Computed values

At the SOGGA level, the (010) surface of La6P5S (C2/m) (18.9 Å film) (remark: doubtful: it includes the strain energy of another functional's geometry) shows a specific surface energy of 1.43 J m⁻².